First-principles data

PBE0-D3(BJ)//ωB97X-D3(BJ) run on gas-phase ion-pair formation e⁻ + IrCp(N2) → IrCp⁻ + N2⁺ + e⁻ (remark: not checked against measurements) finished: thermodynamic energy threshold E_thr at 0 K = 16.31 eV
PBE0-D3(BJ)//ωB97X-D3(BJ) run on gas-phase ion-pair formation e⁻ + IrMeF3 → IrF3⁻ + CH3⁺ + e⁻ (remark: not checked against measurements; a ground state's spin is unsure) finished: thermodynamic energy threshold E_thr at 0 K = 9.36 eV
PBE0-D3(BJ)//ωB97X-D3(BJ) run on dissociative electron capture by gaseous CF3CF=CH2 to yield CF3CCH2 and F⁻, parent molecule: 2,3,3,3-tetrafluoropropene (remark: not checked against measurements) finished: thermodynamic energy threshold E_thr at 0 K = 1.96 eV
PBE0-D3(BJ)//ωB97X-D3(BJ) run on the gas-phase dissociative electron attachment e⁻ + Ru(CO)2(CNMe) → Ru(CO)2 + CNMe⁻ (as loosely held pieces), CNMe: methyl isocyanide (remark: not checked against measurements) finished: thermodynamic energy threshold E_thr at 0 K = 2.28 eV
B2GP-PLYP-D3(BJ)//ωB97X-D3(BJ) run on gas-phase ion-pair formation e⁻ + GaH2(SiMe3) → GaH(SiMe3)⁺ + H⁻ + e⁻ (remark: not checked against measurements) finished: thermodynamic energy threshold E_thr at 0 K = 8.52 eV
CCSD(T)//ωB97X-D3(BJ) run on the gas-phase ion-pair formation e⁻ + HNEt2 → CH3CH2NHCH2CH2⁺ (rearranged) + H⁻ + e⁻, parent molecule: diethylamine (remark: not checked against measurements) finished: thermodynamic energy threshold E_thr at 0 K = 8.36 eV
CCSD(T)//ωB97X-D3(BJ) run on gas-phase ion-pair formation e⁻ + SiMe2(tBu) → SiMe(tBu)⁺ + CH3⁻ + e⁻ (remark: not checked against measurements) finished: thermodynamic energy threshold E_thr at 0 K = 10.17 eV
B2GP-PLYP-D3(BJ)//ωB97X-D3(BJ) run on gas-phase ion-pair formation e⁻ + GeH2(NMe2)2 → GeH(NMe2)2⁺ + H⁻ + e⁻ (remark: not checked against measurements) finished: thermodynamic energy threshold E_thr at 0 K = 8.59 eV
CCSD(T)//ωB97X-D3(BJ) run on gas-phase dissociative attachment (e + CuCl(OH2) → Cl + Cu(OH2)⁻, anion made up of weakly associated fragments) (remark: not checked against measurements) finished: thermodynamic energy threshold E_thr at 0 K = 3.38 eV
ωB97M-V//ωB97X-D3(BJ) run on e + SbCl2(NCO) → Cl + SbCl(NCO)+ + 2e (dissociative ionization, gas phase) (remark: not checked against measurements) finished: thermodynamic energy threshold E_thr at 0 K = 11.53 eV
ωB97M-V//ωB97X-D3(BJ) run on the gas-phase dissociative ionization e⁻ + NbBr3 → NbBr2 + Br⁺ + 2 e⁻ (remark: not checked against measurements) finished: thermodynamic energy threshold E_thr at 0 K = 15.30 eV
PBE0-D3(BJ)//ωB97X-D3(BJ) run on gas-phase dissociative electron attachment e⁻ + InCl2(NEt2) → InCl2 + NEt2⁻ (remark: not checked against measurements) finished: thermodynamic energy threshold E_thr at 0 K = 1.63 eV
B2GP-PLYP-D3(BJ)//ωB97X-D3(BJ) run on dissociative ionization of gaseous SiBr by electron impact to give Si + Br⁺ + 2 e⁻ (remark: not checked against measurements) finished: thermodynamic energy threshold E_thr at 0 K = 15.38 eV
ωB97M-V//ωB97X-D3(BJ) run on gas-phase ion-pair formation e⁻ + AlH(SMe) → AlH⁺ + SMe⁻ + e⁻ (remark: not checked against measurements) finished: thermodynamic energy threshold E_thr at 0 K = 8.63 eV
r²SCAN-D4//ωB97X-D3(BJ) run on the gas-phase dissociative ionization e⁻ + Ir(allyl)(CO)3 → Ir(allyl)(CO)2 + CO⁺ + 2 e⁻ (remark: not checked against measurements) finished: thermodynamic energy threshold E_thr at 0 K = 14.86 eV
r²SCAN-D4//ωB97X-D3(BJ) run on the gas-phase dissociative electron attachment e⁻ + Fe(C4H6)(CO) → Fe(CO)⁻ + 1,3-C4H6, ligand: butadiene (remark: not checked against measurements) finished: thermodynamic energy threshold E_thr at 0 K = 1.73 eV